Simulation summary

PbSiGe2 (R3m), neutral H interstitial, 28-atom cell by PBE → largest displacement magnitude among host-lattice atoms 0.476 Å
Li₂ReCl₆ (R-3, no. 148) by HSE06@PBE → computed band gap 2.7 eV
ordered Sb₂Se₀.₅S₀.₅Te₂ (Pm, no. 6) by PBE+D3(BJ) → average layer-to-layer distance 9.823 Å
Ca₃GeS (Imma, no. 74) by PBEsol → B0 41 GPa
Ga₂AlAs₂Sb (Pmn2₁, no. 31), Ge_Sb, substituted fraction x = 1/4 by PBE (remark: doubtful: it includes the strain energy of another functional's geometry) → energy of substitution 0.6 eV
Fe₄Ni (I4/mmm, no. 139), (0 0 1) facet, slab thickness = 14.2 Å by PBE → net spin moment 2.3 Bohr magnetons per atom
ordered Sb₂Se₁.₅Te₁.₅ (Pm, no. 6) by r2SCAN+D3(BJ) → volume per atom 30 Å3/atom
CsRbCl2 (P4/mmm) by CHGNet 0.3.0 (machine-learned potential) → E_mix (ref. CsCl and RbCl, both Fm-3m) 7.609 meV/atom